Simulation summary

According to DFT-r2SCAN, the recoil ejection of HfCl from the surface of rearranged form of bare monoclinic HfO2(001), then modified (O replaced by 2 Cl: 2.8 per nm²) (kick along the outward normal to the group HfCl as a whole with ligands that it shared with its neighbours, which has 5 Hf-O, 1 Hf-Cl and 1 Cl-Hf bonds to the surface and whose Hf lies 3.62 Å below the highest atom, 1.06 nm² cell at 0 K) has a mean Hf–O anchoring bond length, pre-kick of 2.20 Å, an initial length of the Hf–Cl bond to the surface of 2.89 Å, an initial length of the Cl–Hf bond to the surface of 2.57 Å, a length of the group's internal Hf-Cl bond before the kick of 2.59 Å, a sum of Bader charges over the group's atoms prior to recoil of 1.88 e and a net atomic charge from Bader analysis of the Hf atom about to be kicked of 2.56 e.